Computed values

compound, case, functional, remark, result
the reaction Ir(CH2CHCH2)3(g) + 51/4 O2(g) → Ir(s) + 9 CO2(g) + 15/2 H2O(g), -, CCSD(T) with measured sublimation enthalpies, -, reaction enthalpy at 298 K -58.31 eV
ZnO, "P-for-Zn substitution (P_Zn), defects of charge +3 at 1 × 10²⁰ cm⁻³, no scattering by free electrons or holes", PBEsol (partly with r2SCAN force constants) + T-matrix and Boltzmann transport, the same calculation in r2SCAN missed its lab check on dopants that give free carriers; the defect's scattering is probably a little low; the longest shear waves are probably too slow, mean phonon-defect scattering rate (0.5 THz) 0.081 ns⁻¹; mean phonon-defect scattering rate (1 THz) 1.1 ns⁻¹
gas-phase dissociative electron attachment e⁻ + Ni(CO)3(PMe3) → Ni(CO)2(PMe3)⁻ + CO, -, ωB97M-V//ωB97X-D3(BJ), not checked against measurements; the double hybrid and the other functionals disagree, thermochemical threshold energy at 0 K 0.85 eV
"amorphous multicomponent oxide with In, Ga and Zn cations in a mole ratio of 3:1:2", "Zn atom (neighbours O at 1.94, 1.96, 2.11 and 2.18 Å; H at 1.78 Å; nearest metal Ga at 3.00 Å; 1.77 Å from the defect) at an O vacancy holding one H (charge +1; as H on metal; the missing O was bonded to 2 In, 1 Ga and 1 Zn; nearest metals Zn at 1.8 Å, In at 2.0 Å, In at 2.1 Å, Ga at 2.8 Å and Ga at 3.5 Å)", HSE06 on r2SCAN geometries, such values missed their lab check; a learned potential made the glass, quadrupole coupling C_Q of ⁶⁷Zn -19.5 MHz; field-gradient asymmetry η 0.53
baddeleyite (ZrO₂), "S-for-O substitution (S_O), O site type: 3 × Zr at mean 2.09 Å, spin polarization 0 μB at q = +2 and 1 μB at q = +1", HISS, it has rearranged away from the named sites; a lower electronic state was found; one charge is never the lowest (negative U); such values missed their lab check, "relaxation energy (charge +2, from the geometry of charge +1) 2.76 eV; Huang Rhys factor (charge +2, from the geometry of charge +1) 44; effective phonon energy (charge +2, along the +2/+1 configuration coordinate) 61 meV; relaxation energy (charge +1, from the geometry of charge +2) 2.16 eV; Huang Rhys factor (charge +1, from the geometry of charge +2) 65; effective phonon energy (charge +1, along the +2/+1 configuration coordinate) 30 meV"
CCHCH(O)CHCHC adsorbed on Ru(10-15), -, optB88-vdW//rev-vdW-DF2, the same calculation in rev-vdW-DF2 missed its lab check, "formation energy (against CH4(g), H2O(g) and H2(g)) 5.60 eV"
α-cristobalite SiO₂(101) with a surface Si–CH₃ density of 4.9 nm⁻², "surface Si atom (bonded to 3 O, and to O of the adsorbate; 2.3 Å below the adsorbate-free surface's top heavy atom) beside reacted CO2 (turned into C2H3O2 (with CH3 from the slab, on Si)), adsorbed at an areal density of 0.61/nm²", r2SCAN+rVV10, other products may be lower, shortest bond length Si-O 1.60 Å; longest bond length Si-O 1.61 Å; bond length Si-O (to the adsorbate) 1.67 Å
"AlN(10-10), with one NH2 on each top Al and one H on each top N", "band of the antisymmetric C-H stretch of CH3 bonded to N (the higher in wavenumber of 2 such; 2 modes per cell) at the reacting site after the step N-H* + Hf(NEtMe)4 → N-Hf(NEtMe)3* + HNEtMe, 0.9 nm² cell", rev-vdW-DF2, the product may have lower forms, harmonic wavenumber (intensity-weighted mean) 2994 cm-1